According to ωB97M-V//ωB97X-D3(BJ), the gas-phase reaction Hf(CH3O)3Cp + HOSiH2OSiH2OH → Hf(OSiH2OSiH2OH)(CH3O)2Cp + CH3OH (path: direct proton transfer from the second OH; second reactant: a molecular model of a pair of neighbouring silanols; surface modeled: silica) has a Eckart tunneling factor at the highest transition state (100 °C) of 1, a Eckart tunneling factor at the highest transition state (200 °C) of 1, a Eckart tunneling factor at the highest transition state (300 °C) of 1 and a Eckart tunneling factor at the highest transition state (400 °C) of 1.